CuC4N2H4Cl2, Hg-for-Cu substitution in a sheet, 1 in every 4 substituted / LDA / CBM depth below vacuum: 5.4 eV
rubidium hydrogen sulfide (RbHS) [#11], (010)-oriented surface, 20.2 Å thick / PBEsol+D3(BJ) / CBM depth below vacuum: 1.6 eV
2H delafossite copper(I) aluminate, (10-10)-oriented surface, 4.9 Å thick / BEEF-vdW / CBM depth below vacuum: 3.6 eV
CsAgTeCl6 [#149], (11-20)-oriented surface, 10.4 Å thick / GGA-PBEsol / CBM depth below vacuum: 4.5 eV
Fr2Ni3S4 [Fmmm], (110) surface, 10.1 Å film / r²SCAN / CBM depth below vacuum: 3.4 eV
LaCrF6 [#225], (001)-oriented surface, 4.2 Å thick / HSE06 / CBM depth below vacuum: 3.1 eV
ramsdellite TiO2 [Pnma], (100) surface, 18.8 Å film / MS2 / CBM depth below vacuum: 5.1 eV; vs observed: TiO2 (rutile, P42/mnm): electron affinity 3.9 eV (approximate)
CuInS2 [Pna21], (010) surface, 7.7 Å film / GGA-PBEsol / CBM depth below vacuum: 4.4 eV; vs observed: CuInS2 (chalcopyrite, I-42d): electron affinity 4.04 eV
vanadium(IV) oxide(R), (101)-oriented surface, 4.8 Å thick / HSE06 (remark: doubtful: the cells may be in different spin or electronic states, so their differences needn't come from the stated change) / CBM depth below vacuum: 4.8 eV
LaAt3, nanosheet / HSE06 / CBM depth below vacuum: 3.4 eV
KPrTe2 [#166], (11-20)-oriented surface, 4.6 Å thick / HSEsol (remark: doubtful: this k-mesh is coarse for a metal) / CBM depth below vacuum: 2.7 eV
TlCuS [#129], nanosheet, number of layers: 1 / HSEsol / CBM depth below vacuum: 2.3 eV
SrCuBi [#160], (11-20)-oriented surface, 6.9 Å thick / GGA-PBEsol / CBM depth below vacuum: 3.2 eV
ThOHCl [#166], nanosheet, 2-layer / rVV10 / CBM depth below vacuum: 4.1 eV
ordered PbSe0.75Te0.25 [#11], (001)-oriented surface, 10.1 Å thick / HSE06 / CBM depth below vacuum: 3.6 eV
HfZrSnS6 [#146], nanosheet, 3-layer / optB88-vdW / CBM depth below vacuum: 6.1 eV